crystal & space group & system & theory & remark & result \\
\hline
monoclinic HfO2 & P21/c & interstitial Mo, net spin 1 μB at charge +3 and 2 μB at charge +2, in a metastable form at charge +2 & r2SCAN & a lower electronic state was found; the host also self-traps holes; such values missed their lab check & spectral width of the emission at T = 0 K (h⁺ capture, initial q = +2) 0.43 eV \\
4H-SiC & P6₃mc & substitutional Rh on the Si site, hexagonal Si site, spin moment 1 μB in charge state 0 and 2 μB in charge state -1 & HSE06 & such values missed their lab check & emission linewidth at 0 K for electron capture by the 0 charge state 0.36 eV; spectral width of the emission at T = 0 K (h⁺ capture, initial q = -1) 0.36 eV \\
wurtzite GaN & P6₃mc & substitutional Si on the N site, net magnetization 1 μB (q = 0), 0 μB (q = -1) & r2SCAN & such values missed their lab check & emission linewidth at 0 K for electron capture by the 0 charge state 0.37 eV; spectral width of the emission at T = 0 K (h⁺ capture, initial q = -1) 0.35 eV \\
alpha-quartz SiO₂ & P3₂21 & Au interstitial, total spin moment of 1 μB in the 0 charge state and 0 μB in the -1 charge state, with a metastable structure in the 0 charge state & HISS & one charge is never the lowest (negative U); such values missed their lab check & emission linewidth at 0 K for electron capture by the 0 charge state 0.58 eV; spectral width of the emission at T = 0 K (h⁺ capture, initial q = -1) 0.56 eV \\
diamond cubic Si & - & Ge interstitial, net magnetization 0 μB (q = 0), 1 μB (q = -1) & HSE06 & one charge would lose its carrier to a band; such values missed their lab check & spectral width of the emission at T = 0 K (h⁺ capture, initial q = -1) 0.08 eV \\
β-Si3N4 & P63/m & Sb on N's site, on the N site with 3 Si neighbours at a mean 1.74 Å, net spin 0 μB at charge -2 and 1 μB at charge -3 & HISS & it has rearranged away from the named sites; one charge is never the lowest (negative U); such values missed their lab check & spectral width of the emission at T = 0 K (h⁺ capture, initial q = -3) 0.47 eV \\
InGaZnO₄ & P2/m & substitutional Rh on the Ga site, ordered cation arrangement, net magnetization 1 μB (q = +1), 2 μB (q = 0) & HISS & such values missed their lab check & emission linewidth at 0 K for electron capture by the +1 charge state 0.57 eV \\
HfZrO₄ & Pc & substitutional Mn on the Hf site, net magnetization 2 μB (q = +1), 3 μB (q = 0) & HISS & the spin is unsure; may be a broken-symmetry spin state; such values missed their lab check & emission linewidth at 0 K for electron capture by the +1 charge state 0.52 eV \\